Simulation summary

| compound | space group | case | theory | result | measured |
|---|---|---|---|---|---|
| Hf3GeO8 | Cmmm | at 12 GPa | r2SCAN | volume per atom 9.8 Å^3/atom | - |
| B3Al2Sb5 | I-4m2 | - | r2SCAN+D3(BJ) | computed smallest direct gap 0.241 eV | - |
| Au3Cu5Sn8 | P-3m1 | - | PBEsol | formation energy from the elements -0.14 eV atom⁻¹ | - |
| PdNi | R-3m | - | MACE-MPA-0 (machine-learned potential) | energy relative to the C2/m phase 35.10 meV/atom | - |
| HfTa2Fe | P4/mmm | - | PET-OMat-S (machine-learned potential) | VRH shear modulus G 51.82 GPa; E_VRH 140.4 GPa; elastic stiffness c11 264.1 GPa; elastic stiffness c12 122.9 GPa; elastic stiffness c13 128.1 GPa; elastic stiffness c33 186.5 GPa | - |
| SnGe3S4 | Pm | - | optB88-vdW | volume per atom 23.1 Å^3/atom | - |
| SiC (carborundum) | Cm | - | PET-OMat-S (machine-learned potential) | formation energy from the elements 0.49 eV atom⁻¹ | SiC (cubic, beta, F-43m): formation enthalpy = -65.3 kJ/mol (298.15 K) |
| HfZrN2 | P-6m2 | - | PET-OMat-S (machine-learned potential) | bulk elastic modulus 230 GPa | - |
| Sr2TiFeO6 | Fm-3m | +3% uniaxial strain along [110] | r2SCAN | longitudinal stress in uniaxial tension (+) or compression (−) 3.906 GPa | - |
| Ba3HfTi2O9 | Amm2 | +2% uniaxial strain along [001], other dimensions held | MACE-MPA-0 (machine-learned potential) | energy difference ΔE with respect to the unstrained lattice 2.889 meV/atom; longitudinal stress in uniaxial tension (+) or compression (−) 3.197 GPa | - |
| HfSn3O8 | Cmmm | at 3 GPa | SCAN | electron band mass 0.23 mₑ | - |
| SbTaBi2Cl2 | P-6m2 | - | PBE+D3(BJ) | a 3.330 Å; unit cell dimension c 14.93 Å; density ρ 9.167 g/cm3; mean nearest-neighbour (NN) spacing 2.969 Å | - |
| TiSi3O8 | I-42d | I-4 order | r2SCAN | formation energy from the elements -3.05 eV atom⁻¹ | - |
| Pb2HfTiO6 | Pmm2 | -1% biaxial strain in the (001) plane | PBE | volume per atom 14.0 Å^3/atom | - |
| Ir4Ni4Ge3Si5 | Pm | - | PBEsol | density of states within about 0.4 eV of the Fermi energy 0.336 states/eV per atom | - |
| Li2NiCuO4 | P2/m | - | PBEsol | minimum distance from Ni to any other atom 1.881 Å | - |